{"compound": "SiO2 on 4H-SiC(0001) and (000-1) (model 4)", "system": "C atom (bonded to 1 N at 1.57 Å and 3 Si at 1.93 to 1.96 Å; bonded to the added N; 1.3 Å into the 4H-SiC from the interface at the Si face (0001) of 4H-SiC) at a C dangling bond (backed by three C, a C on a Si site of the top layer) with N in place of the C (charge 0; 0.9 Å into the 4H-SiC from the interface at the Si face (0001) of 4H-SiC) in a stack", "method": "r2SCAN ΔSCF on HSE06 geometries", "remark": "atoms' shifts narrowly missed their lab check; one small model of the interface", "C 1s core-level shift relative to the same atom in the defect-free structure [eV]": 0.63}
{"compound": "antipolar orthorhombic (Pbca) HfO2 with Ca on 3.12% of the cation sites and compensating vacancies on 1.56% of the O sites", "system": "clamped to the polar phase's (111) plane at -3% biaxial strain, in its own lowest orientation, one quasi-random Hf31CaO63 cell", "method": "r2SCAN meta-GGA", "remark": "not checked against measurements", "calculated bandgap energy (counting any defect levels) [eV]": 4.42}
{"compound": "amorphous In-Ga-Zn oxide (In:Ga:Zn = 2:1:1)", "system": "99 O atoms, defect-free, quenched sample 2", "method": "LAK on r2SCAN geometries", "remark": "such values missed their lab check; a learned potential made the glass", "mean absolute C_Q(¹⁷O) (all sites) [MHz]": 3.11, "average magnitude of C_Q(¹⁷O) for the 42 O atoms bonded to 3 metals [MHz]": 4.21, "average magnitude of C_Q(¹⁷O) for the 57 O atoms bonded to 4 metals [MHz]": 2.30}
{"compound": "gaseous SiH3(NSi2H6)", "system": "name: trisilylamine (TSA)", "method": "r2SCAN-D4//ωB97X-D3(BJ)", "remark": "not checked against measurements", "ionisation energy (vertical) [eV]": 9.30, "adiabatic ionisation energy [eV]": 8.88}
{"compound": "gas-phase reaction AlCl3(thf) → AlCl3 + THF", "system": "thf: tetrahydrofuran", "method": "r2SCAN-D4//PBE0-D3(BJ)", "remark": "this method missed its lab check", "bond dissociation enthalpy at 298 K [kJ mol⁻¹]": 153.1}
{"compound": "zinc-blende aluminium phosphide", "space_group": "F-43m", "system": "Mo atom occupying an Al lattice site (Mo_Al), q = +1, S = 2/2, without phonon–carrier scattering, n_def = 1×10²⁰ cm⁻³", "method": "HSE06 (partly with r2SCAN force constants) + T-matrix and Boltzmann transport", "remark": "the same calculation in r2SCAN missed its lab check on dopants that give free carriers; the defect's scattering is probably a little low; leaves out scattering by the defect's spin or reorientation", "κ_lat at 300 K with the defect modeled as a pure force-constant perturbation [W/m·K]": 80.3}
{"compound": "amorphous SiN:H network in which H makes up 20% of the atoms (Si44N62H26 cell)", "system": "one N2 molecule, static structure, most stable location in one simulation box, center-to-nearest-atom distance in undisturbed glass: 3.15 Å, shortest contact: N···H 2.59 Å", "method": "r2SCAN+rVV10", "remark": "the glass is a bond-switching model; for the intact gas, which may also react with the glass", "net charge of the molecule from Bader analysis [e]": -0.02, "molecular bond length d [Å]": 1.112, "maximum atomic displacement of the glass [Å]": 0.08, "host strain energy [eV]": 0.00}
{"compound": "3C-SiC", "space_group": "F-43m", "system": "vacancy of C next to a vacancy of Si, 3C polytype, charge 0, spin 1, about C3v symmetry, nucleus: C with 4 Si at 1.88 to 1.91 Å, 2.98 Å from the atom with the most spin, mean of 6 alike", "method": "HSE06 hybrid DFT", "isotropic HFCC for ¹³C [MHz]": 6.35, "anisotropic ¹³C HFC A_aniso (A∥ = A_iso + 2A_aniso) [MHz]": 1.63, "integrated spin magnetization in the atom's Voronoi volume [electrons]": 0.029, "integrated s spin density inside the atomic PAW sphere [electrons]": 0.002, "p contribution to the site's PAW-sphere spin magnetisation [electrons]": 0.016}
{"compound": "(0001) surface of β-Si3N4 bearing 6.0 NH2 and 6.0 NH per square nanometer", "system": "band of the antisymmetric Si-N stretch of N bonded to two C and Si (one mode per cell) at the reacting site after the step N-H* + SiMe2(NMe2)2 → N-SiMe(NMe2)2* + CH4, slab model with a cell area of 1.5 nm²", "method": "DFT (PBEsol)", "remark": "not checked against measurements; the product may have lower forms", "infrared intensity I⊥ (per cell, field perpendicular to the surface plane) [km/mol]": 0.1}
{"compound": "LiCaGe2", "space_group": "Pnma", "system": "r2SCAN structure, axes b < a < c", "method": "LAK + Boltzmann transport with a constant relaxation time", "remark": "the same calculation in r2SCAN missed its lab check on Hall coefficients for a constant mean free path; so anisotropic that a polycrystal's value can lie far from the mean", "ordinary Hall coefficient R0 at 295 K in a weak field parallel to a (negative for electron-like carriers) [×10⁻¹⁰ m³/C]": 5.05, "low-field Hall coefficient R0 for H ∥ b at T = 295 K [×10⁻¹⁰ m³/C]": 15.9, "295 K low-field ordinary Hall coefficient (B along c, electrons negative, holes positive) [×10⁻¹⁰ m³/C]": 5.53, "ordinary Hall coefficient R0 in the weak-field limit at 295 K, averaged over directions (negative for electron-like carriers) [×10⁻¹⁰ m³/C]": 8.82}
{"compound": "GaCl3 adsorbed on bare Si(100), with buckled dimers (p(2×2))", "system": "coverage 0.85 per nm², reacted: split into Ga (on Si) and 3 × Cl (on Si), 3 Ga-Cl bonds opened", "method": "r2SCAN+rVV10", "remark": "this method missed its lab check; counts from the monomer, though the vapour can be largely dimers; other products may be lower", "reactive chemisorption energy, gas-phase reference (negative = exothermic) [eV]": -3.69}
{"compound": "rhombohedral aluminium oxide", "space_group": "R-3c", "system": "corundum lattice, balanced biaxial tensile strain parallel to (11-20), unconstrained out of plane", "method": "DFT (PBEsol)", "true stress averaged over the two in-plane directions at ε_biax = 0.8% [GPa]": 3.90, "true stress averaged over the two in-plane directions at ε_biax = 2% [GPa]": 9.30, "true stress averaged over the two in-plane directions at ε_biax = 4% [GPa]": 17.0, "true stress averaged over the two in-plane directions at ε_biax = 6% [GPa]": 23.2, "true stress averaged over the two in-plane directions at ε_biax = 8% [GPa]": 27.9}
{"compound": "2H-WSe2", "space_group": "P63/mmc", "system": "Bi on W's site", "method": "DD-RSH-CAM", "dNN(Bi–Se) at q = -2 [Å]": 2.75, "Bi displacement from the ideal lattice site, charge state -2 [Å]": 0.16}
{"compound": "gallium zinc oxide (amorphous, 1 Ga per 1 Zn)", "system": "hydroxyl's O at interstitial H (charge -1; with two electrons trapped on metals)", "method": "r2SCAN ΔSCF", "remark": "a learned potential made the glass; some sites may ionize in a larger cell; most sites include a lasting rearrangement of the glass; most sites are probably less stable than at charge +1", "site-to-site variation (1σ) in the O 1s core-level shift across 8 sites [eV]": 0.29}
{"compound": "gaseous YCl2(NHMe)", "system": "name: dichloro(methylamido)yttrium", "method": "ωB97M-V//ωB97X-D3(BJ)", "Y 5s component of the MO hosting the attached electron after geometry relaxation of the anion [%]": 45, "Y 4d component of the MO hosting the attached electron after geometry relaxation of the anion [%]": 26, "added-electron orbital character not attributable to occupied free-atom shells (geometry-optimized anion) [%]": 25, "r.m.s. radius of the attached electron's orbital in the geometry-optimised anion [Å]": 2.4}
{"compound": "wurtzite aluminum nitride", "space_group": "P63mc", "system": "vacancy–C complex (V_N–C_N), charge +3, spin 1/2, about Cs symmetry, nucleus: Al with 2 N at 1.80 Å and 1 C at 1.89 Å, 1.89 Å from the atom with the most spin", "method": "DD-PBE0 on HSE06 geometries", "remark": "the isotropic part lacks core polarization", "isotropic ²⁷Al HFCC [MHz]": -42.0, "²⁷Al anisotropic hyperfine constant b (A∥ = a + 2b) [MHz]": -1.37}
{"compound": "CH3N(CH)CCH2 adsorbed on the Al/Co termination of CoAl(110)", "method": "optB88-vdW//rev-vdW-DF2", "remark": "the same calculation in rev-vdW-DF2 missed its lab check", "formation energy relative to CH4(g), NH3(g) and H2(g) [eV]": 4.27}
{"compound": "Ge(111) surface with each topmost Ge atom bonded to one Cl atom", "system": "etch step (*Ge)3GeCl + H2O(g) → (*Ge)3Ge(OH) + HCl(g) (H2O replacing Cl), lateral cell size: 1.25 nm²", "method": "HSE06-D3(BJ)//r2SCAN+rVV10", "remark": "r2SCAN+rVV10 missed its lab check on barriers", "energy barrier from the adsorbed reactants to the transition state [eV]": 0.99, "TS energy relative to isolated reactants [eV]": 0.87, "reverse activation energy relative to the adsorbed products [eV]": 0.54, "overall energy barrier (largest increase from any state to a subsequent one, including desorption) [eV]": 0.99}
{"compound": "a-InGaZnO4 (low density, 5.24 g/cc)", "system": "O atom (bonded to 3 In and 1 Ga; 2.83 Å from the defect) at interstitial H (charge +1; as a hydroxyl; nearest metals Zn at 2.5 Å, Zn at 2.5 Å, In at 2.8 Å, In at 2.8 Å and Ga at 2.9 Å)", "method": "r2SCAN meta-GGA", "remark": "such values missed their lab check; a learned potential made the glass; includes a lasting rearrangement of the glass", "¹⁷O QCC (C_Q) [MHz]": -1.46, "EFG tensor asymmetry": 0.24}
{"compound": "methylated a-SiO2 slab modeling SiOCH, bearing 2.8 Si-CH3 groups and 1.4 OH groups per nm²", "system": "reaction O-H* + SiH3(nBu) → O-SiH2(nBu)* + H2 (SiH3(nBu) = butylsilane), 1.45 nm² periodic slab model", "method": "r2SCAN+rVV10", "remark": "this method missed its lab check on barriers; one patch of a glass that a learned potential made; the slab may have a lower form", "Ea from the adsorbed state [eV]": 1.58, "ETS relative to the separated reactants [eV]": 0.98}
{"compound": "zircon-type hafnium orthosilicate", "system": "vacancy–F complex (V_O–F_O), ground-state configuration in each charge state", "method": "r2SCAN meta-GGA", "remark": "not checked against measurements", "lowest of the three principal elastic dipole components, charge +3, Fermi level pinned to the VBM (positive = lattice dilation) [eV]": 1.9, "elastic dipole P_mid (intermediate eigenvalue, positive for outward expansion of the crystal), charge +3, EF = VBM [eV]": 4.2, "maximum eigenvalue of the elastic dipole tensor Pij for q = +3 and EF = E_VBM (positive = expansive) [eV]": 15.4}
{"compound": "an NbOI2-type monolayer of NbOI2", "system": "at +2% biaxial strain, in a form with the cell's two metals shifted opposite ways, on the polar form's lattice", "method": "DFT (PBEsol)", "remark": "not checked against measurements", "E − E_polar [meV per 8-atom cell]": 4.96}
{"compound": "F atom transfer from adsorbed SiFCH3 to the Si-terminated (112) surface of tetragonal WSi2, leaving SiCH3*", "method": "harmonic transition-state theory on RPBE//rev-vdW-DF2", "remark": "the surface itself rearranges", "log10 of the forward rate coefficient in s⁻¹ at 200 °C": 5.4, "log10 of the forward rate coefficient in s⁻¹ at 300 °C": 6.6, "log10 of the forward rate coefficient in s⁻¹ at 400 °C": 7.5}
{"compound": "single Na atom on free-standing monolayer 1H-MoS2 with a V_MoS6 vacancy complex (one Mo and its six S neighbours missing)", "method": "HSE06+rVV10 on r2SCAN+rVV10 geometries", "remark": "not checked against measurements; the empty opening is metastable; leaving the opening costs more", "barrier to cross the sheet from its landing position [eV]": 0.36}
{"compound": "Si0.5Ge0.5(100)-(2×1), with one Cl on each dimer atom", "system": "etch step (*Ge)(*Si)SiCl2 → the surface without it + SiCl2(g) (SiCl2 leaving; once the site has reacted with 1 HCl), 1.22 nm² cell", "method": "RPBE//r2SCAN+rVV10", "remark": "r2SCAN+rVV10 missed its lab check on barriers; a lower path may exist; includes the strain of a crowded layer; one random arrangement of the alloy; the product is barely a minimum; the saddle may be that of another motion", "reverse activation energy from the adsorbed products [eV]": 0.00}
{"compound": "clean (111) facet of Cu", "system": "reaction Ru(EtCp)2 → C14H17Ru* + H* (by C-H scission; Ru(EtCp)2 = bis(ethylcyclopentadienyl)ruthenium) at a full inhibitor layer of acetylacetone (enol) (bound by Hacac → C5H7O2* + ½ H2; 2.7 per nm²), less one molecule per cell,, lateral cell area 1.48 nm², under 10 Pa of gas", "method": "transition-state theory on rev-vdW-DF2//r2SCAN+rVV10", "remark": "not checked against measurements; the inhibitors move aside, over an unknown barrier; with estimated vibrations", "Ea(from adsorbed state, 250 °C) in the Arrhenius rate law [eV]": 1.80, "log10 of the surface reaction rate constant relative to the adsorbed state, k in s⁻¹, T = 250 °C": -3.4, "log10 of the backward rate constant (s⁻¹) at 250 °C": 8.6, "log10 of the reaction probability per surface collision at 250 °C": -15.3}
{"compound": "Mn substituting for Al at the Σ3 (111)[1-10] symmetric tilt grain boundary in CsCl-type NiAl", "system": "1.76 solute atoms per nm²", "method": "PBEsol + Landauer transport", "remark": "the same calculation in r2SCAN missed its lab check on pure metals' clean boundaries; what a magnetic solute adds depends strongly on the functional; may not be converged", "spin-resolved specific resistance (spin up) [fΩ m²]": 1.42, "RA_↓ [fΩ m²]": 1.90}
{"compound": "indium zinc oxide (amorphous, 1 In per 1 Zn)", "system": "O atom (neighbours Zn at 2.04 Å (which has 4 O), In at 2.15 Å (6 O), In at 2.18 Å (6 O), In at 2.41 Å (6 O)), quenched structure 4, no defects", "method": "r2SCAN meta-GGA", "remark": "not checked against measurements; a learned potential made the glass", "ΔEB(O 1s, initial state) with respect to the pristine-film O average [eV]": -0.27}
{"compound": "SiO2 on Si0.75Ge0.25(001) pseudomorphic to Si", "system": "Ge atom (bonded to 3 Si at 2.43 to 2.65 Å and 1 Ge at 2.46 Å; 2.0 Å from the defect's centre; 5.8 Å into the Si0.75Ge0.25 from the interface) at a Si vacancy (charge -1; spin moment 1 μB; 4.8 Å into the Si0.75Ge0.25 from the interface) in a stack", "method": "PBEsol ΔSCF on HSE06 geometries", "remark": "atoms' shifts narrowly missed their lab check; one small model of the interface; the alloy is an ordered stand-in; the mean of any spin-split line; not converged with the cell's size", "Ge 2p core-level shift relative to the same atom in the defect-free structure [eV]": -0.39}
{"compound": "Mo(110) with 5.4×10¹⁴ Cl/cm² on its terrace", "system": "etch step *MoO2 + *Cl → MoO2Cl(g) (the Mo is an adatom, and takes Cl from the terrace), in-plane supercell area: 1.12 nm2", "method": "rev-vdW-DF2//r2SCAN+rVV10", "remark": "not checked against measurements; a lower path may exist; the open-shell product is less sure", "overall barrier including desorption (largest rise from any state to a later one) [eV]": 4.72}
{"compound": "a vacancy of O at the 180° domain wall on (100) in polar orthorhombic (Pca21) ZrO2", "system": "with the tetragonal pattern reversed and the polar layers in register, charge +2, defect at (0.25, 0.25, 0.25) of the non-polar parent's cell, 4-fold O site, one defect per 51 Å² of wall, wall moving with oxygen crossing the cation plane", "method": "LDA on r2SCAN+rVV10 geometries", "remark": "not checked against measurements", "pristine-wall migration barrier for the same area of wall [eV]": 0.103}
{"compound": "gaseous CF3CHO", "system": "name: trifluoroacetaldehyde", "method": "ωB97X-D3(BJ)", "zero-point vibrational energy (ZPVE) [eV]": 0.914, "lowest normal-mode frequency (harmonic) [cm^-1]": 65, "highest harmonic frequency [cm^-1]": 3006}